Calculated properties

## C diffusion along the Σ7 (0001) twist grain boundary in hcp Ru
RPBE results
remark: the same calculation in r2SCAN missed its lab check
interstitial C migration energy along [3-1-20]: 1.77 eV
interstitial C migration energy along [-15-40]: 1.77 eV

## bare β-Si3N4(10-10), surface N atom (bonded to 4 Si; 1.9 Å below the adsorbate-free surface's top heavy atom; one of 2 alike) beside reacted AlCl3 (split into AlCl (on N) and 2 × Cl (on Si)), coverage 0.76 per nm²
r2SCAN+rVV10 results
remark: other products may be lower
minimum bond distance r$_{min}$(N–Si): 1.83 angstrom
length of the longest nitrogen–silicon bond: 2.14 angstrom

## reaction Hf(MeCp)2(CH3)* → Hf(MeCp)(CH3)* + (MeCp)* on Si-terminated HfSi(210) (axes b < c < a)
RPBE//rev-vdW-DF2 results
remark: this method puts whole depositions too far uphill
reaction energy with each species adsorbed separately: -0.84 eV

## hexagonal La$_{2}$O$_{3}$ in P-3m1, C-on-O substitution, total magnetic moment 2 μB for q = 0 and 1 μB for q = -1
HSE06 hybrid DFT results
remark: the carrier changes its orbital on the way; the host also self-traps holes; such barriers missed their lab check, and real ones can be far lower
Marcus barrier for hole capture in charge state -1: 1.71 eV

## free-standing defect-free H-phase WSe$_{2}$ monolayer with one In adatom, at 4% biaxial tensile strain, adsorption site, 81-atom periodic sheet
HSE06+rVV10 on r2SCAN+rVV10 geometries results
remark: the spin state depends on the k-mesh
E$_{HOMO}$ − E$_{vac}$ (atom side): -4.10 eV
lowest unoccupied level relative to vacuum on the atom side: -3.82 eV

## 4-atom W cluster on CH$_{3}$-terminated Si(111), with one CH$_{3}$ per top-layer Si atom, lowest-energy isomer identified, without surface reaction
r2SCAN+rVV10 results
remark: this method missed its lab check; the intact adatom is only metastable; rests on an intact structure that is metastable against reacting with the surface; the program warned about an electronic state
E$_{b}$/n relative to isolated adatoms (positive = attractive): 3.31 eV

## attack of two HF on the Si–O bond of Si(NH$_{2}$)(OH)$_{2}$–OSiH$_{3}$ (SiON cluster model) in water, reactants plus 3 explicit H2O, preformed etchant complex conc. 1 M, associative mechanism
ωB97M-V/C-PCM//B3LYP-D4 results
remark: this method missed its lab check; the change with temperature is unreliable; probably overstates the barrier, as another protonated group would leave first
common logarithm of the transition-state theory (TST) rate per bond per second with 1 molar pre-associated etchant at 80 °C: 5.8

## polar Pca2₁ phase of HfO$_{2}$ with 6.25 cat.% La and compensating vacancies on 1.56% of O sites, (001) epitaxial film, -2% biaxial strain, alloy modeled by one Hf$_{30}$La$_{2}$O$_{63}$ SQS, polarization reversal of 32 formula units along the lowest path found without constraints
r2SCAN+rVV10 results
remark: not checked against measurements
ferroelectric switching barrier: 31.2 meV per formula unit

## 3-layer stack of α-In2Se3 (fourfold side down) in AbBcA CaAbC BcCaB stacking, stacking written from the bottom layer up, anion sites capitalized
optB86b-vdW results
remark: not checked against measurements
lattice const. (fixed to the 1L value): 4.047 angstrom

## wurtzite AlN in P63mc, P on Al's site, charge 0, C3v symmetry
RPBE at r2SCAN's lattice results
interatomic distance d_P–N from the defect P, averaged over 3 adjacent N atoms: 1.784 angstrom

## the aqueous equilibrium [Ce(H2O)8]³⁺ + C7H5O2⁻ ⇌ [Ce(C7H5O2)(H2O)7]²⁺ + H2O, ligand, in any protonation state: benzoate
r2SCAN-D4/SMD//B3LYP-D4 with 12 explicit outer waters results
remark: the same calculation in ωB97M-V/SMD missed its lab check; the method's mean absolute error on like measurements is 2.9 log units; Ce's f orbital was held fixed, which can move it by several kJ/mol
log10 K$_{assoc}$ at T = 25 °C: 5.2

## Se-doped AlP (F-43m, 7.6×10²⁰ cm⁻³, 3.12% of P sites substituted), without spin-orbit coupling, periodic arrangement of neutral dopant atoms, undoped bulk r2SCAN cell dimensions
HSE06 on r2SCAN geometries results
remark: not checked against measurements
free-electron-to-donor ratio n/N$_{D}$: 1
theoretical band gap of the pristine host: 2.285 eV